DFT results

Q: What does PBE+D3(BJ) give for cadmium(II) chloride (space group #166) (-1% uniaxial strain along [11-20])?
A: The ΔE vs. the undeformed cell is 0.438 meV atom⁻¹ and the uniaxial normal stress (compression negative) is -0.443 GPa.